r2SCAN meta-GGA gives the (11$\bar{2}$0) surface of TlGeSbBr$_6$ (space group P312) (10.7 Å slab) an ionization energy of 6.49 eV.